Computed values

| Compound | Space group | Functional | Result |
|---|---|---|---|
| Hf4SiC2 | No. 63 | r2SCAN | product of resistivity and electron mean free path along the least favourable axis 29.5 ×10⁻¹⁶ Ω m² |
| intermetallic Ta2RhAu | No. 123 | r2SCAN | product of resistivity and electron mean free path along the least favourable axis 11.3 ×10⁻¹⁶ Ω m² |
| intermetallic Mg2Rh3Sn | No. 164 | r2SCAN | product of resistivity and electron mean free path along the least favourable axis 25.0 ×10⁻¹⁶ Ω m² |
| indium hafnium selenide (In2Hf3Se6) | No. 12 | r2SCAN+rVV10 | product of resistivity and electron mean free path along the least favourable axis 235 ×10⁻¹⁶ Ω m² |
| strontium copper phosphide (Sr2Cu3P4) | No. 72 | r2SCAN | product of resistivity and electron mean free path along the least favourable axis 34.0 ×10⁻¹⁶ Ω m² |
| intermetallic Ti4Co3Zn | No. 47 | r2SCAN | product of resistivity and electron mean free path along the least favourable axis 23.9 ×10⁻¹⁶ Ω m²; degree of spin polarization of the current 47 % |
| lanthanum nickel arsenide (LaNiAs) | No. 187 | r2SCAN | product of resistivity and electron mean free path along the least favourable axis 138 ×10⁻¹⁶ Ω m² |
| intermetallic MoCoGa | No. 107 | r2SCAN | product of resistivity and electron mean free path along the least favourable axis 26.1 ×10⁻¹⁶ Ω m² |
| TaRu3 | R-3m | r2SCAN | product of resistivity and electron mean free path along the least favourable axis 9.79 ×10⁻¹⁶ Ω m² |
| intermetallic Ca2MgIr4Sn3 | No. 115 | r2SCAN | product of resistivity and electron mean free path along the least favourable axis 23.5 ×10⁻¹⁶ Ω m² |
| intermetallic MoPd4Pt | No. 10 | r2SCAN | product of resistivity and electron mean free path along the least favourable axis 19.8 ×10⁻¹⁶ Ω m² |
| intermetallic Hf3V8Al | No. 160 | r2SCAN | product of resistivity and electron mean free path along the least favourable axis 21.0 ×10⁻¹⁶ Ω m²; degree of spin polarization of the current -6 % |
| intermetallic Ca3MgIn2 | No. 123 | r2SCAN | product of resistivity and electron mean free path along the least favourable axis 14.8 ×10⁻¹⁶ Ω m² |
| intermetallic Nb3Ru4Al | No. 123 | r2SCAN | product of resistivity and electron mean free path along the least favourable axis 44.0 ×10⁻¹⁶ Ω m²; degree of spin polarization of the current -4 % |
| intermetallic Ni13Pd2 | No. 2 | r2SCAN | product of resistivity and electron mean free path along the least favourable axis 13.1 ×10⁻¹⁶ Ω m²; degree of spin polarization of the current 74 % |
| intermetallic Mg2ZrIn4 | No. 139 | r2SCAN | product of resistivity and electron mean free path along the least favourable axis 19.3 ×10⁻¹⁶ Ω m² |